compound & symmetry & system & method & magnetic moment [μB per atom] \\
\hline
RbMnSe2 & I-4m2 & (100) surface, 7.9 Å film & vdW-DF-cx & 1.00 \\
RhCoPt2 & R-3m & (11-20) surface, 6.7 Å film & PBEsol & 0.64 \\
HfZrVS6 & P312 & sheet, 1 layer & HSE06+D3(BJ) & 0.11 \\
Ni & Fm-3m & (111) surface, 12.0 Å film & r2SCAN & 0.76 \\